MnScO3 (P63cm) was studied in r2SCAN+U, where its mean linear thermal expansion (1000 K) equals 9.4 ppm/K and its mean linear thermal expansion (1300 K) equals 9.5 ppm/K.
Within r²SCAN, ordered Ge0.125Si0.875O2 (P3121, trigonal) is found to have a mean linear thermal expansion (200 K) of 5.5 ppm/K, a mean linear thermal expansion (300 K) of 7.0 ppm/K, a mean linear thermal expansion (400 K) of 8.0 ppm/K, a mean linear thermal expansion (500 K) of 8.6 ppm/K, a mean linear thermal expansion (700 K) of 9.2 ppm/K and a mean linear thermal expansion (1000 K) of 9.6 ppm/K.
CuAu-ordered Ga0.5Al0.5As (P-4m2, tetragonal) was studied in r²SCAN, where its mean linear thermal expansion (100 K) equals 1.8 ppm/K, its mean linear thermal expansion (200 K) equals 4.5 ppm/K, its mean linear thermal expansion (300 K) equals 5.4 ppm/K, its mean linear thermal expansion (400 K) equals 5.8 ppm/K, its mean linear thermal expansion (500 K) equals 6.0 ppm/K and its mean linear thermal expansion (700 K) equals 6.2 ppm/K.
Within r²SCAN, L21 Co2MnAl is found to have a mean linear thermal expansion (100 K) of 4.8 ppm/K, a mean linear thermal expansion (200 K) of 9.2 ppm/K, a mean linear thermal expansion (300 K) of 10.8 ppm/K, a mean linear thermal expansion (400 K) of 11.5 ppm/K, a mean linear thermal expansion (500 K) of 12.0 ppm/K and a mean linear thermal expansion (700 K) of 12.6 ppm/K.
Within r2SCAN+rVV10, orthorhombic Sb2Se3 (Pnma) is found to have a mean linear thermal expansion (1000 K) of 15.5 ppm/K.
Within r²SCAN, gamma-MoC is found to have a mean linear thermal expansion (1000 K) of 5.7 ppm/K and a mean linear thermal expansion (1300 K) of 5.8 ppm/K.
SnGe7Te8 (R3m) was studied in r2SCAN+rVV10, where its mean linear thermal expansion (1000 K) equals 13.9 ppm/K.
TiTaO4 (titanium tantalum oxide) (I41md, tetragonal) was studied in r2SCAN+U, where its mean linear thermal expansion (200 K) equals 2.2 ppm/K, its mean linear thermal expansion (300 K) equals 3.4 ppm/K, its mean linear thermal expansion (400 K) equals 4.0 ppm/K, its mean linear thermal expansion (500 K) equals 4.3 ppm/K, its mean linear thermal expansion (700 K) equals 4.7 ppm/K and its mean linear thermal expansion (1000 K) equals 4.9 ppm/K.
Within r2SCAN+rVV10, PbSnTe2 (lead tin telluride) (R3m, rhombohedral) is found to have a mean linear thermal expansion (100 K) of 11.0 ppm/K, a mean linear thermal expansion (200 K) of 11.6 ppm/K, a mean linear thermal expansion (300 K) of 11.7 ppm/K, a mean linear thermal expansion (400 K) of 11.7 ppm/K, a mean linear thermal expansion (500 K) of 11.7 ppm/K and a mean linear thermal expansion (700 K) of 11.7 ppm/K.
Gd3GaO6 (gadolinium gallium oxide) (Cmc21, orthorhombic) was studied in r²SCAN, where its mean linear thermal expansion (1000 K) equals 9.7 ppm/K and its mean linear thermal expansion (1300 K) equals 9.8 ppm/K.
Within r²SCAN, pekovite (SrSi2B2O8) is found to have a mean linear thermal expansion (100 K) of 1.8 ppm/K, a mean linear thermal expansion (200 K) of 3.5 ppm/K, a mean linear thermal expansion (300 K) of 4.6 ppm/K, a mean linear thermal expansion (400 K) of 5.4 ppm/K, a mean linear thermal expansion (500 K) of 6.0 ppm/K and a mean linear thermal expansion (700 K) of 6.6 ppm/K.
chalcopyrite ZnGeAs2 was studied in r²SCAN, where its mean linear thermal expansion (100 K) equals 3.4 ppm/K, its mean linear thermal expansion (200 K) equals 6.3 ppm/K, its mean linear thermal expansion (300 K) equals 7.2 ppm/K, its mean linear thermal expansion (400 K) equals 7.5 ppm/K, its mean linear thermal expansion (500 K) equals 7.6 ppm/K and its mean linear thermal expansion (700 K) equals 7.8 ppm/K.
Within r2SCAN+rVV10, rhombohedral MoS2 is found to have a mean linear thermal expansion (1000 K) of 8.4 ppm/K and a mean linear thermal expansion (1300 K) of 8.4 ppm/K.
Within r²SCAN, B2 RhAl (Pm-3m, cubic) is found to have a mean linear thermal expansion (1000 K) of 9.7 ppm/K and a mean linear thermal expansion (1300 K) of 9.9 ppm/K.
beta′-Ni2TiAl was studied in r²SCAN, where its mean linear thermal expansion (100 K) equals 6.4 ppm/K, its mean linear thermal expansion (200 K) equals 9.8 ppm/K, its mean linear thermal expansion (300 K) equals 10.8 ppm/K, its mean linear thermal expansion (400 K) equals 11.3 ppm/K, its mean linear thermal expansion (500 K) equals 11.5 ppm/K and its mean linear thermal expansion (700 K) equals 11.7 ppm/K.
Cd2ZnSe3 (Imm2) was studied in r2SCAN+rVV10, where its mean linear thermal expansion (1000 K) equals 5.4 ppm/K and its mean linear thermal expansion (1300 K) equals 5.5 ppm/K.